## LaMgIn₆ intermetallic in P4/mmm
r²SCAN results
formation energy: -0.28 eV per atom

## bismuth gold selenide BiAuSe₂ in R3̄m
r²SCAN+rVV10 results
formation energy: -0.14 eV per atom

## hafnium nitride Hf₈N₅ in P4̄m2
r²SCAN results
formation energy: -1.48 eV per atom

## silver platinum uranium sulfide Ag₂Pt₂US₆ in C2/m
r²SCAN results
formation energy: -0.64 eV per atom

## strontium plutonium bromide SrPuBr₆ in R3̄
r²SCAN+rVV10 results
formation energy: -1.87 eV per atom

## sodium strontium neptunium oxide Na₂Sr₂NpO₆ in C2/m
r²SCAN+U results
formation energy: -2.77 eV per atom

## Au2InGa3 in P-4m2
r²SCAN results
formation energy: -0.22 eV per atom

## Sr2Pt7Al12 in P-6
r²SCAN results
formation energy: -1.00 eV per atom

## GdMgCu intermetallic in P6̄2m
r²SCAN results
formation energy: -0.17 eV per atom

## rubidium terbium neptunium oxide Rb₂TbNpO₆ in Fm3̄m
r²SCAN results
formation energy: -2.85 eV per atom

## Rb2SnAsH in P21/m
r²SCAN+rVV10 results
formation energy: -0.43 eV per atom

## SrPt₄Zn₈ intermetallic in I4/mmm
r²SCAN results
formation energy: -0.53 eV per atom

## RbCuSbCl6 in P1
r²SCAN+rVV10 results
formation energy: -1.24 eV per atom

## Cu2MnInS4 in I-42m
r²SCAN results
formation energy: -0.67 eV per atom

## Zr₄CoCu₃ intermetallic in Pmm2
r²SCAN results
formation energy: -0.17 eV per atom

## hafnium ruthenium silicide Hf₄Ru₇Si₆ in Im3̄m
r²SCAN results
formation energy: -0.81 eV per atom

## radium calcium ruthenium oxide Ra₂CaRuO₆ in Fm3̄m
r²SCAN results
formation energy: -2.38 eV per atom

## scandium tin oxide Sc₆Sn₂O in Fm3̄m
r²SCAN results
formation energy: -1.12 eV per atom

## AgCu5Cl12 in P-1
r²SCAN+U+rVV10 results
formation energy: -0.69 eV per atom

## HfTiAl2 in P4/mmm
r²SCAN results
formation energy: -0.41 eV per atom

## TcSbO₂F₈ in P2₁/c
r²SCAN+rVV10 results
formation energy: -2.21 eV per atom

## YRh2Cu3 in P6/mmm
r²SCAN results
formation energy: -0.29 eV per atom

## Sc4N3F2 in C2/m
r²SCAN results
formation energy: -2.65 eV per atom

## barium manganese selenide BaMn₂Se₃ in Cmcm
r²SCAN+rVV10 results
formation energy: -1.41 eV per atom